aqueous [As(C2H3O2)(OH)2] (trigonal pyramidal, singlet, ligand bound by 1 carboxyl O; ligand, in any protonation state: acetate) was studied in B3LYP-D4/C-PCM with no outer waters, where its d(As–O_carboxyl) equals 1.919 Å, its length of the shortest As–OH bond equals 1.784 Å and its longest As–O(hydroxide) bond length equals 1.805 Å.